DFT results

| Compound | Space group | Case | observed | Functional | Result |
|---|---|---|---|---|---|
| CuAl5 | P-3m1 | -4.5% uniaxial strain along [0001] | - | MACE-MPA-0 (machine-learned potential) | volume 15.3 Å³ per atom |
| NiAs-type FeTe | - | uniaxial ε_[0001] = +1%, ε⊥ = 0 | unstrained FeTe (P4/nmm): ordered moment = 2.3 μB (for Fe, approximate) | PBEsol | density of states within about 0.2 eV of the Fermi level 0.864 states/eV per atom; mean Fermi velocity 3.342 10⁵ m/s; spin polarisation near the Fermi level -12.84 %; largest spin moment on one atom 1.542 μB; energy relative to the unstrained cell 1.057 meV/atom; uniaxial stress, positive in tension 2.050 GPa |